First-principles data

TiN (No. 225), close-packed step with a square microfacet (A-step) on the N termination of the (111) surface, not reconstructed, height of one monolayer
functional: RPBE on rescaled PBEsol geometries
remark: not checked against measurements; a single point with large forces left, so relaxing it would change the energy; the unreconstructed terrace may be unstable against steps; fitted to a few narrow terraces
step-step interaction coefficient A (energy per unit length A/w², terrace width w): 1766 meV Å

MoSi2, [1-11] step on the (110) surface, C11b type, unreconstructed surface, single-layer step
functional: LDA on rescaled PBEsol geometries
remark: not checked against measurements; not resolved from the numerical error
step-step interaction coefficient A (energy per unit length A/w², terrace width w): 75 meV Å

Pt (No. 225), open step edge parallel to [11-2] between (111) terraces, not reconstructed, height of one monolayer
functional: LDA on rescaled PBEsol geometries
remark: not checked against measurements; fitted to a few narrow terraces
step-step interaction coefficient A (energy per unit length A/w², terrace width w): 1451 meV Å